Simulation summary

r2SCAN+rVV10 gives pristine p(2×2)-reconstructed Si₀.₅Ge₀.₅(100) slab with tilted dimers after O adsorption at 0.8 per nm² (1.23 nm² cell) (remark: a rebuilt layer, which a real surface needn't reach; from a provisional projection; one random arrangement of the alloy) a mean ICOHP for O-Si pairs where the added O binds to 2 Si of -7.99 eV and a mean ICOBI per O–Si bond, added O with 2 Si neighbours of 0.78.